When a (10-10) slab of Cu7Zn2 (P-62m) (thickness t = 6.0 Å) is calculated with DFT-PBEsol, the electronic DOS in a window of about ±0.2 eV centered on the Fermi energy is 0.331 states/eV per atom.
When Co incorporated on the Rh sublattice in RhPtGe2 (Pmn21) (1 out of 8) is calculated with DFT-r2SCAN, the lattice parameter along the a axis is 3.624 Å, the unit-cell parameter b is 5.532 Å, the c-axis length is 6.227 Å, the avg. dopant–NN distance (10 neighbors) is 2.669 Å and the change in average atomic volume is -0.808 %.
We ran vdW-DF2 on Cs3RbBr4 (Cmmm) and found that its calculated largest spacing between adjacent energy levels near the Fermi level is 3.817 eV and its calculated energy of the lowest unoccupied state relative to the highest occupied state is 3.817 eV.
When Ta incorporated on the Mo sublattice (site 2 of 2) in K2Mo3As3 (P-6m2) (1 out of 12) is calculated with BEEF-vdW (remark: doubtful: it includes the strain energy of another functional's geometry), the substitution energy E_sub is 0.07 eV.
When S incorporated on the O sublattice (site 1 of 3) in FeSeO3F (P21/c) (1 out of 24) is calculated with DFT-PBEsol (remark: not the ground state; doubtful: the cell isn't fully relaxed), the calculated largest spacing between adjacent energy levels near the Fermi level is 0.230 eV and the calculated energy of the lowest unoccupied state relative to the highest occupied state is 0.230 eV.
We ran r2SCAN+SOC on HfPdGe (P31m) and found that its electronic DOS in a window of about ±0.4 eV centered on the Fermi energy is 0.353 states/eV per atom.
We ran vdW-DF-C09 on SrCd6Zn2Ag2 (Amm2) and found that its electronic DOS in a window of about ±0.4 eV centered on the Fermi energy is 0.364 states/eV per atom.
When Sc2InGa4AlAs8 (Pm) is calculated with SCAN (remark: doubtful: it includes the strain energy of another functional's geometry), the formation energy per atom is -0.49 eV atom⁻¹.